[LDA (VWN)] davemaoite (CaSiO₃) (space group Pm-3m), Y-on-Ca substitution, 25% Y (remark: doubtful): net μ_spin per cell = 0.001 Bohr magnetons, highest spin moment of any atom = 0.000 Bohr magnetons
[DFT-PBEsol] Mg-Au-Zn compound MgAu₆Zn₅ (space group C2/m), neutral missing Zn atom (site 1 of 3), 24-atom cell, from the pure elements: defect formation energy = 0.71 eV
[r2SCAN+D3(BJ)] CdIn7Se8 (space group Cm), far pair: d_min(Cd–Cd) = 4.982 Å
[r2SCAN+rVV10] PtTe (platinum telluride) (space group R-3m): near-Fermi-level density of states (DOS, window half-width ≈ 0.4 eV) = 0.432 states/eV per atom
[vdW-DF-cx] ordered In₀.₅Ga₀.₅S (space group P6₃mc), sheet, 3 layers (remark: doubtful): CBM depth below vacuum = 5.03 eV
[DFT-HSE06] Ag₂CdSnSTe₃ (space group Cm), Cu-on-Cd substitution, 1 in 4: computed largest spacing between adjacent energy levels near the Fermi level = 0.534 eV, computed energy separation between the highest filled and lowest empty states = 0.000 eV
[PET-OMat-S (machine-learned potential)] GaAl4B3N8 (space group Cm), neutral N vacancy (site 5 of 8), 48-atom cell, from the pure elements: defect formation energy = 3.99 eV
[vdW-DF3-opt2] Ti-Ru-Al compound Ti₅Ru₄Al (space group P4/mmm) (remark: doubtful: it includes the strain energy of another functional's geometry): formation energy = -0.67 eV per atom
[SevenNet-l3i5+D3(BJ) (machine-learned potential)] ordered CaAgTeI₀.₅Cl₀.₅ (space group C2/m): ω_max(Γ) of the simulation cell = 209.3 cm^-1
[v2-sregTM] NbWMo₂Se₈ (niobium tungsten molybdenum selenide) (space group Cm), neutral H interstitial defect, 24-atom cell: near-Fermi-level density of states (DOS, window half-width ≈ 0.4 eV) = 0.346 states/eV per atom
[DFT (LDA)] GaAl₂C (gallium aluminum carbide) (space group P6₃/mmc), (10-10) surface plane, 10.6 Å film: near-Fermi-level density of states (DOS, window half-width ≈ 0.2 eV) = 0.180 states/eV per atom
[DFT-r2SCAN] La2Fe2P2N (space group C2/m), (110) surface, 10.4 Å film: near-Fermi-level density of states (DOS, window half-width ≈ 0.2 eV) = 0.664 states/eV per atom
[DFT-HSE06] Ca₂NiTe₄O₁₀Cl₂ (space group P-1), neutral missing Te atom (3-fold site), 38-atom cell (remark: doubtful): computed largest spacing between adjacent energy levels near the Fermi level = 1.379 eV
[PBEsol+DMFT] Rh2AgZn3 (space group Cmmm), (010) surface, 6.3 Å film: largest long-lived d-shell local moment in the paramagnetic state = 0.034 Bohr magnetons, largest instantaneous d-electron local moment = 1.038 Bohr magnetons, quasi-particle mass in units of the bare band mass = 1.097
[DFT-HSE06] ordered YPt₂In₀.₅Al₀.₅ (10-10) (space group P-3m1), 11.5 Å film: work function = 3.69 eV
[rev-vdW-DF2] A15 Mo₃Ge (space group Pm-3n), Sb-on-Ge substitution, 1 in 8: near-Fermi-level density of states (DOS, window half-width ≈ 0.4 eV) = 0.527 states/eV per atom
[DFT-HSE06] Hg2SiS4 (space group I-4), Bi substituting for Hg (site 2 of 2), 1 in 10 (remark: doubtful: it includes the strain energy of another functional's geometry): substitutional energy = 1.95 eV
[optB86b-vdW] ordered In₀.₆Al₀.₄Sb (11-20) (space group R3m), 9.0 Å film: E_vac − E_VBM = 4.85 eV
[HISS] ordered MoSSe₀.₅Te₀.₅, sheet: computed largest spacing between adjacent energy levels near the Fermi level = 2.010 eV, computed energy separation between the highest filled and lowest empty states = 2.010 eV
[DFT-PBEsol] Mg-Ir-Sn compound MgIrSn (space group P4/nmm): c33 = 168.9 GPa, c44 = 11.42 GPa, ν_VRH = 0.345
[optB88-vdW] CaPd₂GeSi (space group P4/nmm): near-Fermi-level density of states (DOS, window half-width ≈ 0.4 eV) = 0.480 states/eV per atom
[optB88-vdW] Pt-Ni-Al compound PtNi₃Al₄ (space group I4/mmm): near-Fermi-level density of states (DOS, window half-width ≈ 0.4 eV) = 0.418 states/eV per atom
[r2SCAN-L] Zr-Zn-Ga compound Zr₄ZnGa (space group I422), neutral interstitial Zr, 24-atom cell: near-Fermi-level density of states (DOS, window half-width ≈ 0.4 eV) = 0.865 states/eV per atom
[r2SCAN+SOC] Sc-Pt-Sn compound ScPt₉Sn₂ (space group P4/mmm), neutral missing Pt atom (site 4 of 4), 24-atom cell, from the pure elements (remark: doubtful: it includes the strain energy of another functional's geometry): defect formation energy = 1.24 eV